First-principles data

Within the study of doping limits (r2SCAN, against HSE06's band edges), BaSrTiO4 in P4/nmm is found to have a p-type doping limit above the valence-band top of 0.98 eV.
Within r2SCAN+rVV10, WTeO5 in P2_1 is found to have a bulk modulus of 37 GPa.
V2O5 in P4/n was studied in r2SCAN+rVV10, where its shear modulus equals 38 GPa and its Young's modulus equals 86 GPa.
Within r2SCAN meta-GGA, Ca3PbS4 in C2/m is found to have a theoretical band gap of 2.5 eV.